Computed values

- CrRuP in Pnma: DFT (r2SCAN) magnetic moment 0.00 Bohr magnetons per atom
- WSi₂O₆ in C2/c: r2SCAN+U magnetic moment 0.22 Bohr magnetons per atom
- Fe₂As₃Se in Pm: DFT (r2SCAN) magnetic moment 0.02 Bohr magnetons per atom
- Ga₂VO₄ in Imma: r2SCAN+U magnetic moment 0.00 Bohr magnetons per atom
- CaCrO₃ in C2/c: r2SCAN+U magnetic moment 0.00 Bohr magnetons per atom
- MgNi₄O₈ in R-3m: r2SCAN+U magnetic moment 0.00 Bohr magnetons per atom
- VCr₂C in Cmcm: DFT (r2SCAN) magnetic moment 0.00 Bohr magnetons per atom
- Ba₃MgIr₂O₉ in P-3m1: DFT (r2SCAN) magnetic moment 0.00 Bohr magnetons per atom
- NiRhO₂ in Pmmm: r2SCAN+U magnetic moment 0.00 Bohr magnetons per atom
- La₂TiPd₃As₄ in P-4m2: DFT (r2SCAN) magnetic moment 0.12 Bohr magnetons per atom
- CuMn₇(PO₄)₁₂ in P1: r2SCAN+U magnetic moment 0.00 Bohr magnetons per atom
- Y3MnInS7 in P63: DFT (r2SCAN) magnetic moment 0.00 Bohr magnetons per atom
- Ba₃ScNb₂O₉ in P-3m1: DFT (r2SCAN) magnetic moment 0.00 Bohr magnetons per atom
- Ra₂NpPuO₆ in Fm-3m: DFT (r2SCAN) magnetic moment 0.00 Bohr magnetons per atom
- Ti₆MoBi₂ in P-62m: DFT (r2SCAN) magnetic moment 0.00 Bohr magnetons per atom
- Ag₂CoCl₄ in I-42m: r2SCAN+U+rVV10 magnetic moment 0.43 Bohr magnetons per atom